| compound | space group | case | method | remark | surface energy [J/m2] |
|---|---|---|---|---|---|
| ScRhAs (001) surface | Pnma, no. 62 | 11.2 Å film | SG4 | doubtful: it includes the strain energy of another functional's geometry | 1.94 |
| Mg2CuAl | P4mm | (110) surface, 6.4 Å film | DFT-PBEsol | - | 0.96 |
| TaNi2Al | Fm-3m | (110) surface, 12.6 Å film | r²SCAN+rVV10 | - | 2.48 |
| ZrPd₂Sb (10-10) surface | P6₃/mmc, no. 194 | 7.7 Å film | DFT-HSE06 | doubtful: it includes the strain energy of another functional's geometry | 1.45 |
| Ba₂PtGa (11-20) surface | R3m, no. 160 | 6.7 Å film | DFT-r2SCAN | - | 0.53 |
| SrMgLaIn (110) surface | F-43m, no. 216 | 11.2 Å film | DFT-PBEsol | - | 0.71 |
| Ni₄Au₃ (100) surface | I4/mmm, no. 139 | 5.5 Å film | vdW-DF2 | doubtful: it includes the strain energy of another functional's geometry | 0.94 |
| Ca₂GaAl₂ (010) surface | C2/m, no. 12 | 8.9 Å film | DFT-r2SCAN | - | 0.94 |